{"compound": "ordered Ga0.875Al0.125As", "space_group": "F-43m", "system": "Fe at the Ga position, an ordered alloy, on the 24g site with 4 As neighbours at a mean 2.46 Å", "method": "r2SCAN", "Bader charge of the Fe atom (defect charge 0) [e]": 0.85, "Bader charge of the Fe atom (defect charge -1) [e]": 0.74}
{"compound": "ordered Mg0.5Zn0.5Se", "space_group": "P-4m2", "system": "Fe at the Zn position, an ordered alloy", "method": "r2SCAN+rVV10", "Bader charge of the Fe atom (defect charge +1) [e]": 1.15, "Bader charge of the Fe atom (defect charge 0) [e]": 0.99}